Calculated properties

Within HSE, a (11-20) slab of PbTe (≈11 Å thick, Pb → Hg substitution at the outermost Pb sites) is found to have an EA of 4.5 eV.